First-principles data

crystal, symmetry, system, method, remark, result
(11-20) trigonal HfTi3As2P2 surface, P3m1, 7.1-Å-thick slab, HSE06, -, work function Φ 4.26 eV
orthorhombic MoAl2, Cmcm, "Al_Mo⁰ center, 36-atom cell, Al-rich growth conditions", HSE06, doubtful: it includes the strain energy of another functional's geometry, formation energy 0.42 eV
(001) monoclinic CsKO surface, C2/m, 20.3-Å-thick slab, PBEsol, -, CBM depth below vacuum 1.31 eV
tetragonal Mg4LaGa3, P4/mmm, "V_Ga⁰ center (8-fold site), simulation box of 32 atoms", r2SCAN, -, DOS within ~0.4 eV of E_F 0.344 states/eV per atom
In6AlP2As5, R3m, "Si substituting for As (site 5 of 5), 20% Si", SCAN+rVV10, -, theoretical HOMO-LUMO gap 0.000 eV
1T-HfS2, P-3m1, "Re substituting for Hf, 1 in 9", r²SCAN+rVV10, doubtful, maximum spin magnetic moment on a single atom 1.891 μB
wolframite-type NiMoO4, P2/c, "Cu substituting for Ni, 1 in 4", PBEsol+SOC, "not the ground state; doubtful: the moment doesn't fit the electron count, so bands are partly filled on this k-mesh", total spin magnetic moment of the cell 5.798 μB; maximum spin magnetic moment on a single atom 1.435 μB; largest absolute orbital contribution to an atom's magnetic moment 0.142 μB
Hf2PtSe3Te3, -, "V_Te⁰ center (site 1 of 3) in a sheet, simulation box of 27 atoms", HISS+SOC, -, theoretical largest energy gap near the Fermi level 1.101 eV; theoretical HOMO-LUMO gap 1.101 eV
(101) tetragonal Pd4Te surface, P-421c, 7.9-Å-thick slab, vdW-DF3-opt1, -, work function Φ 4.73 eV
Cu2Zn3, Fdd2, "(100) surface, 6.5 Å film", r2SCAN, "doubtful: the cells may differ in a second way, such as a distortion that only some of them made, so their differences needn't come from the stated change", surface energy γ 1.05 J m-2
Zr2Ru12Si7, P-6, "Na substituting for Zr (18-fold site), 1 in 4", r2SCAN, -, cell parameter a 9.458 Å; c 3.900 Å; average bond length at the dopant site (18 nearest neighbors) 3.166 Å; change in cell volume per atom 0.580 %
monoclinic InGa3Se4, Cm, "two-dimensional crystal, 1-layer-thick film", SevenNet-l3i5+D3(BJ) (machine-learned potential), -, formation energy -0.47 eV atom⁻¹
BaIrPtGa2, P4/nmm, "(100) surface, 4.4 Å film", HSE06, -, DOS within ~0.2 eV of E_F 0.453 states/eV per atom
HgIn4P4S, R3m, "(11-20) surface, 8.3 Å film", r2SCAN, -, surface energy γ 0.60 J m-2
orthorhombic BaSr3Ca4Bi4S2, Amm2, -, r2SCAN, -, average electron effective mass 0.26 m0
orthorhombic Au3AgBi2In2, Pmmm, -, HSE06, -, DOS within ~0.4 eV of E_F 0.344 states/eV per atom
Co3PdNi3, I4mm, -, WC, -, DOS within ~0.2 eV of E_F 1.198 states/eV per atom; degree of spin polarisation around E_F -73.70 %; maximum spin magnetic moment on a single atom 1.780 μB
Zr2WMoS8, Pm, "Hf substituting for Zr (site 2 of 2), 1 in 8", HSE06+D3(BJ), -, DOS within ~0.4 eV of E_F 0.349 states/eV per atom
TaSe2, P-6m2, "Sn substituting for Se (site 1 of 4), 1 in 32", r²SCAN+D3(BJ), "doubtful: the cells may differ in a second way, such as a distortion that only some of them made, so their differences needn't come from the stated change", substitution energy 2.09 eV
Co3Ag2, P3m1, "Ni substituting for Co (site 5 of 6), 16.7% Ni", PBEsol+DMFT, -, largest paramagnetic-state d-shell local moment at long times 1.610 μB; maximum equal-time d-shell moment 1.861 μB
rhombohedral Ti2InS, R3m, "B_S center, 1 of 7 replaced", r2SCAN, -, cell parameter a 3.327 Å; c 21.81 Å; average bond length at the dopant site (6 nearest neighbors) 2.201 Å; change in cell volume per atom -1.499 %
tetragonal Rb3PtO4, I4/mmm, -, r²SCAN+D3(BJ), -, DOS within ~0.4 eV of E_F 0.948 states/eV per atom
monoclinic NbSn2PtS8, P2/m, "two-dimensional crystal, 2-layer stack", LDA, -, work function Φ 5.93 eV
(100) tetragonal SrAg3Ga surface, I4mm, 7.0-Å-thick slab, r2SCAN, -, DOS within ~0.2 eV of E_F 0.506 states/eV per atom
hexagonal Tl3OAt, P63/mmc, -, HSE06, -, theoretical min. direct gap 1.785 eV; harmonic mean of the directional hole effective masses 0.379 m0
Hf2Sn2S5Te3, Cm, "neutral Sn interstitial, 36-atom cell", HSE12s, -, DOS within ~0.4 eV of E_F 0.178 states/eV per atom
trigonal CV2, P-3m1, "Bi_V center, doped with 5.56% bismuth", r²SCAN+SOC, -, DOS within ~0.4 eV of E_F 0.513 states/eV per atom
Hf4FeSi, P4/mcc, "(101) surface, 6.1 Å film", PBEsol, -, surface energy γ 2.17 J m-2
hexagonal Fe6AlGaSi4, P6/mmm, -, PBEsol, -, "volumetric magnetocrystalline anisotropy K_mc (positive for easy axis, negative for easy plane) 1.249 MJ/m³; element-resolved orbital moment for the most magnetic element 0.049 μB; excess enthalpy over a mechanical mixture of P6/mmm Fe3GaSi2 and P6/mmm Fe3AlSi2 -0.692 meV atom⁻¹; ν_VRH 0.259; speed of sound (longitudinal, polycrystalline) 7.467 km/s; speed of sound (shear waves, polycrystal) 4.259 km/s"
Y2RuPt3Ga4, P-4m2, "neutral Ru-on-Pt antisite (5-fold site), 40-atom cell", LDA, -, DOS within ~0.4 eV of E_F 0.519 states/eV per atom
(11-20) rhombohedral La2SbSe surface, R-3m, 6.6-Å-thick slab, vdW-DF-cx, -, theoretical bandgap 0.00 eV
rhombohedral HfNb4MoN6, R3, -, BEEF-vdW, -, DOS within ~0.4 eV of E_F 0.208 states/eV per atom